| Formula | Symmetry | Theory | Remark | E_mix (ref. Hf3Pt2NiAl3 and Ti3Pt2NiAl3, both P-62m) [meV/atom] |
|---|---|---|---|---|
| Al3NiPt2TiHf2 | Amm2 | PET-OMat-S (machine-learned potential) | doubtful: the cell and its end members may not have kept one structure | 8.079 |